Simulation summary

* Gd2Te3 (100) (space group Pnma, orthorhombic), 11.9-Å-thick slab: HSE06 ionization energy 6.23 eV
* Zn2LaSrSi2 (11-20) (space group P-3m1, trigonal), 8.4-Å-thick slab: TASK ionization energy 2.75 eV
* Mg3BN3 (0001) (space group P6_3/m, hexagonal), 6.7-Å-thick slab: sX-LDA ionization energy 5.55 eV
* PtKO6I (11-20) (space group P312, trigonal), 5.2-Å-thick slab: r2SCAN+D3(BJ)-ATM ionization energy 6.27 eV
* Cs2AgCuO4 (space group Amm2), (010) surface, 13.0 Å film: LDA ionization energy 3.79 eV
* MgLu2TiO6 (space group P21/c), (010) surface, 8.3 Å film: GGA-PBEsol ionization energy 6.00 eV
* YAgS2 (space group P3m1), (11-20) surface, 4.0 Å film: r2SCAN+D3(BJ)-ATM ionization energy 5.74 eV
* Ba2Si3O8 (100) (space group P2_1/c, monoclinic), 12.4-Å-thick slab: vdW-DF2 ionization energy 5.78 eV
* HgAg2SiSe3Te (010) (space group Cm, monoclinic), 8.3-Å-thick slab: HSE06 ionization energy 6.21 eV
* MnSn2O2Cl2, sheet: HSE06 ionization energy 6.36 eV
* RbK5P2 (space group P3m1), (11-20) surface, 11.3 Å film: HSE06 ionization energy 2.40 eV
* PbCaBa (101) (space group P4/nmm, tetragonal), 17.8-Å-thick slab: TASK ionization energy 3.54 eV
* ZnCaAs (110) (space group C2/m, monoclinic), 11.6-Å-thick slab: HSE06 ionization energy 3.33 eV
* MgGa2GeN4 (space group I-42m), (100) surface, 11.4 Å film: r²SCAN ionization energy 6.07 eV
* Zn3HgCdTe5 (010) (space group Cm, monoclinic), 4.4-Å-thick slab: r²SCAN ionization energy 5.52 eV
* InAl2Sb3 (space group Imm2), (010) surface, 20.0 Å film: HSE03 ionization energy 5.01 eV